Calculated properties

CaCoN (space group P42/mmc, tetragonal); r2SCAN meta-GGA; average Bader volume of Ca 12.6 Å³; average Bader volume of Co 18.0 Å³; average Bader volume of N 14.0 Å³
Al5As2PSe3 (space group Pmm2, orthorhombic); r2SCAN meta-GGA; average Bader volume of Al 6.7 Å³; average Bader volume of As 37.8 Å³; average Bader volume of P 35.7 Å³; average Bader volume of Se 38.2 Å³
La4Ag2Au5 (space group P2/m); r2SCAN meta-GGA; average Bader volume of La 22.5 Å³; average Bader volume of Ag 24.3 Å³; average Bader volume of Au 28.3 Å³
BiLa3Ru (space group P63/mmc, hexagonal); r²SCAN+rVV10; average Bader volume of La 26.0 Å³; average Bader volume of Ru 24.1 Å³; average Bader volume of Bi 47.1 Å³
InPd2Pt6 (space group C2/m, monoclinic); r2SCAN meta-GGA; average Bader volume of Pd 14.8 Å³; average Bader volume of Pt 16.2 Å³; average Bader volume of In 13.1 Å³
In3Np (space group Pm-3m, cubic); r2SCAN meta-GGA; average Bader volume of Np 23.7 Å³; average Bader volume of In 25.4 Å³
Ag3CuSn4Sr2 (space group P-4m2, tetragonal); r2SCAN meta-GGA; average Bader volume of Sr 20.7 Å³; average Bader volume of Cu 19.0 Å³; average Bader volume of Ag 24.8 Å³; average Bader volume of Sn 28.3 Å³
CaF6Ir (space group Fm-3m, cubic); r2SCAN meta-GGA; average Bader volume of Ca 12.0 Å³; average Bader volume of Ir 12.2 Å³; average Bader volume of F 16.5 Å³